| Compound | Space group | Theory | Bulk modulus B0 [GPa] |
|---|---|---|---|
| monoclinic Mg₂Si₂PSb₃ | C2, monoclinic | SevenNet-l3i5 (machine-learned potential) | 49 |
| orthorhombic YNiSe | Amm2, orthorhombic | SevenNet-0 (machine-learned potential) | 129 |
| trigonal Ta₃Hf₂N₄ | P3̄m1, trigonal | SevenNet-0 (machine-learned potential) | 274 |
| trigonal Li₆NI₃ | P3̄m1, trigonal | GGA-PBEsol | 29 |
| tetragonal CuMoCo | P4/nmm, tetragonal | PET-OMat-S (machine-learned potential) | 189 |
| monoclinic CdMg₂BeTe₄ | Cm, monoclinic | GGA-PBEsol | 41 |
| rhombohedral Cs₂B₂ZrO₆ | R3̄m, rhombohedral | MACE-MPA-0 (machine-learned potential) | 35 |
| tetragonal Ca₂SrNSb | P4/mmm, tetragonal | GGA-PBEsol | 58 |
| SrZn2O3 | Immm | MACE-MPA-0 (machine-learned potential) | 119 |
| tetragonal Mo₅La | P4/mmm, tetragonal | HSE06 | 155 |
| monoclinic Y₄S₂TeSeH₄ | C2/m, monoclinic | PET-OMAD-S (machine-learned potential) | 87 |
| orthorhombic AuCuRhSc | Pmmm, orthorhombic | GGA-PBEsol | 167 |
| monoclinic In₄Ag₃CdSr₄ | Pm, monoclinic | SevenNet-0 (machine-learned potential) | 34 |
| Ti4SiSn | C2/m | PET-OMAD-S (machine-learned potential) | 125 |
| hexagonal Al₂SrP₂ | P6₃/mmc, hexagonal | GGA-PBEsol | 68 |
| monoclinic Pb₆S₅Te | C2/m, monoclinic | PET-OMAD-S (machine-learned potential) | 50 |